First-principles data

bilayer of CdI2-type ZnCl2 on HfS2 with parallel layers in AbC/BcA stacking, sites lettered from the bottom, anions in capitals, strained to a common lattice by HSE06-D3(BJ) on r²SCAN+rVV10 geometries (remark: not checked against measurements; sensitive to the layer spacing, which this method didn't relax) => energy relative to AbC AbC stacking 10.73 meV per unit cell
parallel bilayer of CdI2-type ZnCl2 midway between AbC AbC and AbC BcA stacking, sites lettered from the bottom, anions in capitals by r²SCAN+rVV10 (remark: not checked against measurements) => energy relative to AbC AbC stacking 9.64 meV per unit cell, interlayer spacing between the facing atomic planes 3.194 Å
parallel bilayer of CdI2-type ZnBr2 in AbC CaB stacking, sites lettered from the bottom, anions in capitals by r²SCAN+rVV10 (remark: not checked against measurements) => energy relative to AbC AbC stacking 53.34 meV per unit cell, interlayer spacing between the facing atomic planes 3.860 Å
parallel bilayer of CdI2-type CaBr2 in AbC BcA stacking, sites lettered from the bottom, anions in capitals by rev-vdW-DF2 (remark: not checked against measurements; sensitive to the choice of valence shells) => energy relative to AbC AbC stacking -0.54 meV per unit cell, interlayer spacing between the facing atomic planes 3.155 Å
0°-aligned CdBr2 bilayer with AbC-BcA stacking order, sites lettered from the bottom, anions in capitals by rev-vdW-DF2 (remark: not checked against measurements; sensitive to the choice of valence shells) => energy relative to AbC AbC stacking 2.29 meV per unit cell, interlayer spacing between the facing atomic planes 3.180 Å